DFT results

Calculations on a Zn atom (bonded to 4 O; 3.81 Å from the defect) at an O vacancy holding two H (charge 0; as two H on metals; the missing O was bonded to 2 Ga and 1 Zn; nearest metals Zn at 1.7 Å, Ga at 2.3 Å, Ga at 2.3 Å, Zn at 3.4 Å and Ga at 3.4 Å) in amorphous Ga-Zn-O with Ga:Zn = 1:2 with r²SCAN (remark: such values missed their lab check; a learned potential made the glass) yield a ⁶⁷Zn quadrupole coupling C_Q (eQV_zz/h) of 19.3 MHz and an electric-field-gradient (EFG) asymmetry η of 0.17.

Calculations on a Zn atom (bonded to 4 O; 3.53 Å from the defect) at an O vacancy holding two H (charge 0; as two H on metals; the missing O was bonded to 2 In and 2 Zn; nearest metals Zn at 2.1 Å, Zn at 2.1 Å, In at 2.2 Å, In at 2.8 Å and Zn at 3.2 Å) in amorphous In-Zn oxide (In:Zn = 1:5) with HSE06 on r2SCAN geometries (remark: such values missed their lab check; a learned potential made the glass) yield a ⁶⁷Zn quadrupole coupling C_Q (eQV_zz/h) of 8.7 MHz.

Calculations on a Zn atom (bonded to 4 O; 3.41 Å from the defect) at an O vacancy (charge +2; the missing O was bonded to 1 Ga and 3 Zn; nearest metals Zn at 2.3 Å, Zn at 2.4 Å, Zn at 2.5 Å, Ga at 3.1 Å and Zn at 3.4 Å) in amorphous Ga-Zn-O with Ga:Zn = 1:5 with r²SCAN (remark: such values missed their lab check; a learned potential made the glass; includes a lasting rearrangement of the glass) yield a ⁶⁷Zn quadrupole coupling C_Q (eQV_zz/h) of 18.7 MHz and an electric-field-gradient (EFG) asymmetry η of 0.43.